Simulation summary

[r2SCAN with spin–orbit coupling] hexagonal CuLa₃S₇Si (P6₃), free holes: peak τ-scaled power factor σS²/τ at room temperature = 5.0 ×10¹⁰ W/(m K² s), peak τ-scaled power factor σS²/τ at 600 K = 6.3 ×10¹⁰ W/(m K² s), peak τ-scaled power factor σS²/τ at 900 K = 7.9 ×10¹⁰ W/(m K² s)
[HSE06 with spin–orbit coupling] monoclinic O₆PtSr₂Te (C2/m), electron carriers: peak τ-scaled power factor σS²/τ at room temperature = 17 ×10¹⁰ W/(m K² s), peak τ-scaled power factor σS²/τ at 600 K = 38 ×10¹⁰ W/(m K² s), peak τ-scaled power factor σS²/τ at 900 K = 52 ×10¹⁰ W/(m K² s)